Computed values

r2SCAN+rVV10 predicts that the etch step (*Si)SiH3 + H(g) → *Si• + SiH4(g) (H• breaking the last Si-Si back bond; once the site has reacted with 2 H2) on H-terminated Si(110) (one H per surface Si atom) (1.25 nm² cell) (remark: not checked against measurements; may include the relief of strain in an etched pit) has a reaction energy ΔE<sub>r</sub> (free reactants → free products) of -1.99 eV, an E(adsorbed products) − E(separated reactants) of -2.22 eV and an energy required to desorb the volatile reaction product of 0.23 eV.
optB88-vdW//rev-vdW-DF2 gives the reaction NH3* → NH2* + H* on Ir(111) precovered with 1.2 (EtCp) per nm² (1.61 nm² cell) (remark: not checked against measurements) a ΔE of reaction with adsorbates at infinite separation of 0.47 eV.
optB88-vdW//rev-vdW-DF2 gives Ti(NH<sub>3</sub>)I<sub>3</sub>(ad) → Ti(NH<sub>2</sub>)(HI)I<sub>2</sub>(ad) on TiN(100) (N/Ti-terminated) (remark: this method puts whole depositions too far uphill; a bond is so stretched that an adsorbate may be little more than its pieces) a ΔE of reaction with adsorbates at infinite separation of 1.26 eV.
optB88-vdW//rev-vdW-DF2 gives the reaction Ru(CH3)Cp(CO)2* + O* → Ru(cyclo[CCHCHCHCH])(CH3)(CO)2* + OH* on Ru(0001) (remark: this method puts whole depositions too far uphill) a ΔE of reaction with adsorbates at infinite separation of -0.68 eV.